r2SCAN meta-GGA predicts that Cd5P2I4 (space group C222, No. 21) has an electronic contribution to the dielectric constant from r2SCAN of 5.76.

r2SCAN+rVV10 gives the (230) Cu3GeS4 surface (space group Pmn2_1, No. 31) a work function of 5.56 eV.

r2SCAN meta-GGA predicts that the (100) BeZnSnGeAs4 surface (space group I-4, No. 82) has a specific surface energy of 0.92 J/m2.

Boltzmann equation in the hybrid HSE06 predicts that InAlN2 (space group I-42d) (temperature: 300) has an average lattice thermal conductivity at 300 K (HSE06) of 59.0 W/m·K, a κL along the lowest-κ direction at 300 K (HSE06, BTE) of 54.43 W/m·K, a lattice thermal conductivity anisotropy ratio κ_max/κ_min at 300 K (BTE, HSE06) of 1.12, an average phonon linewidth-to-frequency ratio at 300 K from the Boltzmann transport equation with HSE06 of 0.40 % and a κC/(κP + κC) at 300 K (phonon BTE, HSE06) of 0.00 %.

r2SCAN+rVV10 predicts that PbAs2Te4 (space group C2/c) has an incompressibility of 22 GPa.

r2SCAN meta-GGA gives the (102) Te2Se surface (space group P2/c, No. 13) a specific surface energy of 0.09 J/m2.

r2SCAN meta-GGA predicts that ZnBeS2 (space group R3m, No. 160) has an incompressibility of 86 GPa.

r2SCAN meta-GGA gives the (111) Ir3In3Ge4 surface (space group Im-3m, No. 229) a work function of 4.32 eV.